Simulation summary

[SOGGA] PtCo3B2 (Fmm2) (remark: doubtful: it includes the strain energy of another functional's geometry): heat of formation = -0.21 eV per atom
[SevenNet-0 (machine-learned potential)] tetragonal SrIn4Ge3 (P4/mmm, #123): lowest Γ-point phonon frequency excluding acoustic modes (imaginary reported as negative) = 16.58 cm⁻¹
[PBEsol+DMFT] rhombohedral CsCrSe2 (R-3m, #166): highest long-lived on-site d-electron moment in the paramagnetic (PM) phase = 3.245 μ_B, instantaneous d-shell moment (maximum over sites) = 3.441 μ_B
[GGA-PBEsol] trigonal YInPbCl6 (P312, #149): V/N = 32.3 Å^3/atom
[r2SCAN+rVV10] rhombohedral SrGe2P2 (R-3m, #166), uniaxial [0001] strain of +0.75%: V/N = 21.9 Å^3/atom
[r2SCANh] trigonal CsScHgF6 (P312, #149): theoretical lowest direct band-gap energy E_dir = 4.980 eV
[B1WC] Ba2SnTe3 (C2/c), +1.5% biaxial strain in the (001) plane, other dimensions held: theoretical lowest direct band-gap energy E_dir = 2.614 eV
[SOGGA] monoclinic VWSe3Te (C2/m, #12): DOS within ~0.4 eV of E_F = 0.499 states/eV per atom
[BLYP] orthorhombic ordered Mg0.25Zn0.75S0.25Te0.75 (Amm2, #38): hole conductivity effective mass (directional harmonic mean) = 0.256 m0
[GGA-PBEsol] TlAgCdS2 (P2/c): heat of formation = -0.30 eV per atom
[LDA] Co4N (Pm-3m), at 8 GPa: net magnetic moment μ = 1.19 μB per atom
[r²SCAN] monoclinic HfAl2F8 (C2/m, #12): hole conductivity effective mass (directional harmonic mean) = 2.224 m0
[SevenNet-0 (machine-learned potential)] rhombohedral Cu2Cr3SbS8 (R-3m, #166): Hill shear modulus = 30.91 GPa, VRH Young's modulus = 81.32 GPa, c11 = 112.7 GPa, c12 = 48.33 GPa, c13 = 52.06 GPa, c33 = 132.8 GPa
[HSE12s] tetragonal ZrPt5Co2 (I4/mmm, #139), spin-paired calculation: theoretical band gap = 0.00 eV
[AM05] tetragonal HfCr4Al3 (P4/mmm, #123) (remark: doubtful: it includes the strain energy of another functional's geometry): heat of formation = 0.09 eV per atom
[HSE] trigonal Zr2HfS2Se4 (P3m1, #156): strong-absorption edge at α = 10 × 10⁴ cm⁻¹ = 2.082 eV, R(589 nm) = 38.25 %, n(589 nm) = 4.173, Im(ñ) at 589 nm = 0.521, n(193 nm) = 2.423, Im(ñ) at 193 nm = 1.960
[PBE0] tetragonal Al2SSe2 (I41md, #109): theoretical band gap = 4.29 eV
[r2SCAN+rVV10] monoclinic Sn3PtSSe7 (Cm, #8): heat of formation = -0.45 eV per atom
[PET-MAD-S 1.6 (machine-learned potential)] tetragonal GeSb2S4 (I-4m2, #119) (remark: doubtful: it includes the strain energy of another functional's geometry): heat of formation = -0.15 eV per atom
[HSE] cubic ordered RbTa0.75Nb0.25O3 (Im-3m, #229): heat of formation = -2.63 eV per atom
[r2SCAN+SOC] monoclinic In3Bi3Te5Se (Cm, #8) (remark: doubtful: it includes the strain energy of another functional's geometry): heat of formation = -0.22 eV per atom
[GGA-PBEsol] orthorhombic ordered Hf0.5Ti0.5VN2 (Pmm2, #25), uniaxial [001] strain of +0.8%: V/N = 9.5 Å^3/atom
[GGA-PBEsol] orthorhombic V5Ir (Cmmm, #65), ε_biax = +1.5% in the (100) plane: DOS within ~0.2 eV of E_F = 0.836 states/eV per atom, energy difference ΔE with respect to the unstrained lattice = 5.658 meV/atom, average in-plane normal stress (+ tensile, − compressive) = 4.521 GPa
[r²SCAN] Hg2SnSiP4 (Fmm2): energy difference ΔE with respect to the I-4 ordered configuration = 45.42 meV/atom